DFT results

transition-state theory on rev-vdW-DF2//r2SCAN+rVV10 gives MoCl5 adsorbed on a full inhibitor layer of methanethiol (bound by MeSH → CH3S* + ½ H2; 6.2 per nm²) on clean TiN(100) (1.78 nm² cell) (remark: not checked against measurements; it binds more strongly between the inhibitors; its electronic state is in doubt; the adsorbed precursor is ionized, so this holds only at about one per cell; with estimated vibrations) a k_B T² d ln k_des/dT for molecular desorption at 400 °C of 1.00 eV, a decadic logarithm of the molecular desorption rate constant in s⁻¹ at 250 °C of 7.2, a decadic logarithm of the molecular desorption rate constant in s⁻¹ at 400 °C of 9.4 and a decadic logarithm of the molecular desorption rate constant in s⁻¹ at 550 °C of 10.7.
transition-state theory on r2SCAN+rVV10 predicts that 2,2,6,6-tetramethyl-3,5-heptanedione (enol) adsorbed on amorphous Si3N4 with 4.3 NH2 and 4.3 NH per nm² (2.33 nm² cell) (remark: not checked against measurements; one patch of a glass that a learned potential made; the slab has a lower form) has a k_B T² d ln k_des/dT for molecular desorption at 250 °C of 0.73 eV, a log10 of the pre-exponential for desorption of the adsorbed molecule without reaction, in s⁻¹, at 250 °C of 18.0, a decadic logarithm of the molecular desorption rate constant in s⁻¹ at 150 °C of 9.2, a decadic logarithm of the molecular desorption rate constant in s⁻¹ at 250 °C of 10.9, a decadic logarithm of the molecular desorption rate constant in s⁻¹ at 350 °C of 12.0 and a decadic logarithm of the molecular desorption rate constant in s⁻¹ at 450 °C of 12.8.
transition-state theory on rev-vdW-DF2//r2SCAN+rVV10 gives TiCl4 adsorbed on a full inhibitor layer of (dimethylamino)trimethylsilane (bound by SiMe3(NMe2) → SiC5H14N* + ½ H2; 1.9 per nm²), less one molecule per cell, on clean (0001) facet of Ru (1.57 nm² cell) (remark: not checked against measurements; with estimated vibrations) a k_B T² d ln k_des/dT for molecular desorption at 250 °C of 3.07 eV, a decadic logarithm of the molecular desorption rate constant in s⁻¹ at 150 °C of -19.0, a decadic logarithm of the molecular desorption rate constant in s⁻¹ at 250 °C of -12.0 and a decadic logarithm of the molecular desorption rate constant in s⁻¹ at 350 °C of -7.3.
transition-state theory on optB88-vdW//r2SCAN+rVV10 predicts that dichlorodimethylsilane adsorbed on clean (110) facet of W (1.13 nm² cell) (remark: not checked against measurements) has a k_B T² d ln k_des/dT for molecular desorption at 250 °C of 0.63 eV, a decadic logarithm of the molecular desorption rate constant in s⁻¹ at 150 °C of 8.8, a decadic logarithm of the molecular desorption rate constant in s⁻¹ at 250 °C of 10.2, a decadic logarithm of the molecular desorption rate constant in s⁻¹ at 350 °C of 11.2 and a decadic logarithm of the molecular desorption rate constant in s⁻¹ at 450 °C of 11.9.
transition-state theory on optB88-vdW//r2SCAN+rVV10 predicts that RuO4 adsorbed on a full inhibitor layer of trichloro(propyl)silane (bound by Si(nPr)Cl3 → SiC3H7Cl2* + Cl*; 2.0 per nm²) on bare Cu(111) (1.48 nm² cell) (remark: not checked against measurements; it binds more strongly between the inhibitors; with estimated vibrations) has a k_B T² d ln k_des/dT for molecular desorption at 250 °C of 0.57 eV, a decadic logarithm of the molecular desorption rate constant in s⁻¹ at 150 °C of 8.6, a decadic logarithm of the molecular desorption rate constant in s⁻¹ at 250 °C of 9.9 and a decadic logarithm of the molecular desorption rate constant in s⁻¹ at 350 °C of 10.8.
transition-state theory on optB88-vdW//r2SCAN+rVV10 gives MoOCl4 adsorbed on a full inhibitor layer of aniline (bound by aniline → C6H6N* + ½ H2; 2.6 per nm²), less one molecule per cell, on bare Mo(110) (1.54 nm² cell) (remark: not checked against measurements; with estimated vibrations) a k_B T² d ln k_des/dT for molecular desorption at 400 °C of 5.43 eV, a decadic logarithm of the molecular desorption rate constant in s⁻¹ at 250 °C of -34.8, a decadic logarithm of the molecular desorption rate constant in s⁻¹ at 400 °C of -23.1 and a decadic logarithm of the molecular desorption rate constant in s⁻¹ at 550 °C of -15.7.
transition-state theory on r2SCAN+rVV10 predicts that tricarbonyl(trimethylenemethane)ruthenium adsorbed on a full inhibitor layer of trimethoxy(propyl)silane (bound by Si(nPr)(OMe)3 → SiC6H15O3* + ½ H2; 1.8 per nm²) on clean (111) facet of Pt (1.67 nm² cell) (remark: not checked against measurements; with estimated vibrations) has a k_B T² d ln k_des/dT for molecular desorption at 250 °C of 0.48 eV, a log10 of the pre-exponential for desorption of the adsorbed molecule without reaction, in s⁻¹, at 250 °C of 17.6, a decadic logarithm of the molecular desorption rate constant in s⁻¹ at 150 °C of 11.9 and a decadic logarithm of the molecular desorption rate constant in s⁻¹ at 250 °C of 13.0.
transition-state theory on HSE06-D3(BJ)//r2SCAN+rVV10 predicts that bis(ethylcyclopentadienyl)ruthenium adsorbed on a full inhibitor layer of bis(dimethylamino)dimethylsilane (bound by SiMe2(NMe2)2 + H* → SiC4H12N* + C2H7N; 1.4 per nm²), less one molecule per cell, on Cu2O(100) with 5.6 bridging OH per nm² (a model of copper's native oxide) (1.43 nm² cell) (remark: not checked against measurements; with estimated vibrations) has a k_B T² d ln k_des/dT for molecular desorption at 250 °C of 1.32 eV, a decadic logarithm of the molecular desorption rate constant in s⁻¹ at 150 °C of 2.5, a decadic logarithm of the molecular desorption rate constant in s⁻¹ at 250 °C of 5.5 and a decadic logarithm of the molecular desorption rate constant in s⁻¹ at 350 °C of 7.5.
transition-state theory on ωB97M-V//r2SCAN+rVV10 predicts that tricarbonyl(trimethylenemethane)ruthenium adsorbed on a full inhibitor layer of benzotriazole (bound by benzotriazole + OH* → C6H4N3* + H2O; 2.1 per nm²), less one molecule per cell, on amorphous SiO2 with 4.1 OH per nm² (1.45 nm² cell) (remark: not checked against measurements; one patch of a glass that a learned potential made; the reference layer relaxed to a lower form; the slab has a lower form; with estimated vibrations) has a k_B T² d ln k_des/dT for molecular desorption at 250 °C of 0.68 eV, a decadic logarithm of the molecular desorption rate constant in s⁻¹ at 150 °C of 9.4, a decadic logarithm of the molecular desorption rate constant in s⁻¹ at 250 °C of 11.0 and a decadic logarithm of the molecular desorption rate constant in s⁻¹ at 350 °C of 12.0.
transition-state theory on optB88-vdW//r2SCAN+rVV10 gives Mo(C6H6)2 adsorbed on a full inhibitor layer of (dimethylamino)trimethylsilane (bound by SiMe3(NMe2) + H* → SiC3H9* + C2H7N; 2.7 per nm²) on amorphous Al2O3 with 7.2 OH per nm² (1.11 nm² cell) (remark: not checked against measurements; a structure isn't fully relaxed; one patch of a glass that a learned potential made; the slab has a lower form; with estimated vibrations) a k_B T² d ln k_des/dT for molecular desorption at 250 °C of 0.71 eV, a decadic logarithm of the molecular desorption rate constant in s⁻¹ at 150 °C of 7.9, a decadic logarithm of the molecular desorption rate constant in s⁻¹ at 250 °C of 9.6 and a decadic logarithm of the molecular desorption rate constant in s⁻¹ at 350 °C of 10.7.
transition-state theory on HSE06-D3(BJ)//r2SCAN+rVV10 gives bis(2,4-dimethylpentadienyl)ruthenium adsorbed on amorphous MoO3 with an OH density of 4.1 nm⁻², as a model of native Mo oxide (1.46 nm² cell) (remark: not checked against measurements; a structure isn't fully relaxed; includes a surface proton's move; its electronic state is in doubt; one patch of a glass that a learned potential made; with estimated vibrations) a k_B T² d ln k_des/dT for molecular desorption at 250 °C of 1.26 eV, a decadic logarithm of the molecular desorption rate constant in s⁻¹ at 150 °C of 6.6, a decadic logarithm of the molecular desorption rate constant in s⁻¹ at 250 °C of 9.5, a decadic logarithm of the molecular desorption rate constant in s⁻¹ at 350 °C of 11.5 and a decadic logarithm of the molecular desorption rate constant in s⁻¹ at 450 °C of 12.8.
transition-state theory on r2SCAN+rVV10 gives aniline adsorbed on OH-terminated 4H-SiC(0001) (one OH per surface Si atom) (0.98 nm² cell) (remark: not checked against measurements; on the hexagonally stacked one of this polytype's two terraces) a k_B T² d ln k_des/dT for molecular desorption at 250 °C of 0.54 eV, a log10 of the pre-exponential for desorption of the adsorbed molecule without reaction, in s⁻¹, at 250 °C of 17.0, a decadic logarithm of the molecular desorption rate constant in s⁻¹ at 150 °C of 10.6, a decadic logarithm of the molecular desorption rate constant in s⁻¹ at 250 °C of 11.9 and a decadic logarithm of the molecular desorption rate constant in s⁻¹ at 350 °C of 12.7.
transition-state theory on r2SCAN+rVV10 gives tetrakis(dimethylamido)hafnium adsorbed on a full inhibitor layer of ethanol (bound by EtOH + OH* → C2H5O* + H2O; 4.1 per nm²) on non-crystalline TiO2 with 4.1 surface OH groups per square nanometer (1.46 nm² cell) (remark: not checked against measurements; one patch of a glass that a learned potential made; with estimated vibrations) a k_B T² d ln k_des/dT for molecular desorption at 250 °C of 1.62 eV, a log10 of the pre-exponential for desorption of the adsorbed molecule without reaction, in s⁻¹, at 250 °C of 23.0, a decadic logarithm of the molecular desorption rate constant in s⁻¹ at 150 °C of 3.6, a decadic logarithm of the molecular desorption rate constant in s⁻¹ at 250 °C of 7.3 and a decadic logarithm of the molecular desorption rate constant in s⁻¹ at 350 °C of 9.8.
transition-state theory on HSE06-D3(BJ)//r2SCAN+rVV10 predicts that (dimethylamino)trimethylsilane adsorbed on amorphous Ta2O5 with 4.7 OH per nm² (1.27 nm² cell) (remark: not checked against measurements; one patch of a glass that a learned potential made; the slab has a lower form) has a k_B T² d ln k_des/dT for molecular desorption at 250 °C of 1.29 eV, a decadic logarithm of the molecular desorption rate constant in s⁻¹ at 150 °C of 4.7, a decadic logarithm of the molecular desorption rate constant in s⁻¹ at 250 °C of 7.6, a decadic logarithm of the molecular desorption rate constant in s⁻¹ at 350 °C of 9.6 and a decadic logarithm of the molecular desorption rate constant in s⁻¹ at 450 °C of 11.0.
transition-state theory on optB88-vdW//r2SCAN+rVV10 gives PCl3 adsorbed on amorphous Si2N2O (1.7 NH2/nm², 3.4 OH/nm², 3.4 NH/nm²) (1.18 nm² cell) (remark: not checked against measurements; one patch of a glass that a learned potential made; the slab has a lower form) a k_B T² d ln k_des/dT for molecular desorption at 250 °C of 0.56 eV, a decadic logarithm of the molecular desorption rate constant in s⁻¹ at 150 °C of 9.5, a decadic logarithm of the molecular desorption rate constant in s⁻¹ at 250 °C of 10.8, a decadic logarithm of the molecular desorption rate constant in s⁻¹ at 350 °C of 11.6 and a decadic logarithm of the molecular desorption rate constant in s⁻¹ at 450 °C of 12.2.
transition-state theory on optB88-vdW//r2SCAN+rVV10 predicts that methoxo(methyl)bis(methylcyclopentadienyl)hafnium adsorbed on amorphous WO3 with 4.1 OH per nm² (a model of tungsten's native oxide) (1.46 nm² cell) (remark: not checked against measurements; one patch of a glass that a learned potential made) has a k_B T² d ln k_des/dT for molecular desorption at 250 °C of 1.39 eV, a decadic logarithm of the molecular desorption rate constant in s⁻¹ at 150 °C of 4.6, a decadic logarithm of the molecular desorption rate constant in s⁻¹ at 250 °C of 7.8, a decadic logarithm of the molecular desorption rate constant in s⁻¹ at 350 °C of 9.9 and a decadic logarithm of the molecular desorption rate constant in s⁻¹ at 450 °C of 11.4.
transition-state theory on optB88-vdW//r2SCAN+rVV10 predicts that tetrakis(tert-butoxo)hafnium adsorbed on bare TiSi2 (C54) (001) (1.57 nm² cell) (remark: not checked against measurements; the slab has a lower form) has a k_B T² d ln k_des/dT for molecular desorption at 250 °C of 3.48 eV, a decadic logarithm of the molecular desorption rate constant in s⁻¹ at 150 °C of -16.9, a decadic logarithm of the molecular desorption rate constant in s⁻¹ at 250 °C of -9.0, a decadic logarithm of the molecular desorption rate constant in s⁻¹ at 350 °C of -3.6 and a decadic logarithm of the molecular desorption rate constant in s⁻¹ at 450 °C of 0.2.
transition-state theory on rev-vdW-DF2//r2SCAN+rVV10 gives bis(ethylcyclopentadienyl)ruthenium adsorbed on a full inhibitor layer of aniline (bound by aniline + OH* → C6H6N* + H2O; 4.2 per nm²) on non-crystalline HfO2 with 6.7 surface OH groups per square nanometer (1.19 nm² cell) (remark: not checked against measurements; one patch of a glass that a learned potential made; with estimated vibrations) a k_B T² d ln k_des/dT for molecular desorption at 250 °C of 0.57 eV, a decadic logarithm of the molecular desorption rate constant in s⁻¹ at 150 °C of 11.4 and a decadic logarithm of the molecular desorption rate constant in s⁻¹ at 250 °C of 12.8.